Computed values

Compound & Symmetry & Functional & Result \\
\hline
MnSnVCl6 & P-31c & r²SCAN with spin–orbit coupling & V orbital moment for magnetization along the c axis -0.027 μB; μ$_{orb}$ of V (spins ∥ [1 $\bar{1}$ 0]) -0.027 μB \\
monoclinic NdEr$_{3}$S$_{6}$ & P2$_{1}$/m & r²SCAN & effective mass of holes in a direction inclined at 3° to [10$\bar{1}$] 0.34 m_0; effective hole mass parallel to b 1.4 m_0; effective mass of holes in a direction inclined at 4° to [101] 2.0 m_0 \\
rhombohedral Ca$_{2}$Mg$_{4}$Zn & R$\bar{3}$m & r²SCAN & ε$_{2}$ at 0.5 eV excluding the intraband (Drude) term 89; ε$_{2}$ at 0.75 eV excluding the intraband (Drude) term 64; ε$_{2}$ at 1 eV excluding the intraband (Drude) term 47; ε$_{2}$ at 1.25 eV excluding the intraband (Drude) term 42; ε$_{2}$ at 1.5 eV excluding the intraband (Drude) term 25; ε$_{2}$ at 2 eV excluding the intraband (Drude) term 11 \\
Pd5PtCu2 & Pbam & r²SCAN & ε$_{2}$ at 3 eV excluding the intraband (Drude) term 9.9; ε$_{2}$ at 5 eV excluding the intraband (Drude) term 4.8 \\
tetragonal CaTi$_{2}$Ir$_{2}$ & I4/mmm & r²SCAN & plasma frequency 3.34 eV; v$_{F}$,rms 3.23 ×10⁵ m/s; ρ·λ 16.0 ×10⁻¹⁶ Ω m²; smallest intraband plasma frequency 3.14 eV; ω$_{p}$,max 3.71 eV; ρ × λ (best axis) 13.8 ×10⁻¹⁶ Ω m² \\
rhombohedral KTl(BH$_{4}$)$_{2}$ & R$\bar{3}$m & r²SCAN & splitting of the top two valence bands 0.95 eV \\
La2Ir3CuSb4 & P-4m2 & r²SCAN & shortest Ir–Sb bond length 2.61 Å; shortest Cu–Sb bond length 2.66 Å; shortest La–Ir bond length 3.42 Å \\
orthorhombic LaPtAl$_{4}$ & Cmcm & r²SCAN & shear modulus of elasticity 58.7 GPa; elastic modulus 145 GPa; Poisson ratio 0.23; mass per unit volume 6.25 g/cc; bulk modulus B 90.4 GPa; universal anisotropic index 0.19 \\